Simulation summary

When the bismuth-carbon pair ($\mathrm{Bi_{Ge}}$–$\mathrm{C_{Ge}}$) in α-Ge (at the measured lattice, charge 0, spin 1/2, about C3v symmetry, nucleus: Bi with 1 C at 2.56 Å and 3 Ge at 2.71 to 2.72 Å, part of the defect, 2.56 Å from the atom with the most spin) is calculated with DD-PBE0 on HSE06 geometries (remark: the isotropic part lacks core polarization), the isotropic ²⁰⁹Bi hyperfine coupling a is 6317 MHz and the axial ²⁰⁹Bi hyperfine coupling b (A∥ = a + 2b) is 3.35 MHz.